Compound; Space group; System; Method; Result
PdV; Pnma, no. 62; -; SevenNet-l3i5 (machine-learned potential); min. optical phonon freq. at Γ (imag. as negative) 29.34 cm^-1
CuPd2La2 (100); Immm, no. 71; 9.1 Å film; DFT (r2SCAN); workfunction 2.9 eV
Mn6Ca3S2I16; C2/m, no. 12; close pair; r2SCAN+rVV10; closest separation of the S atom pair 3.034 angstrom
MoTa (110); I4/mmm, no. 139; 11.2 Å film; hybrid DFT (HSE06); electronic DOS in a window of about ±0.2 eV centered on the Fermi energy 0.786 states/eV per atom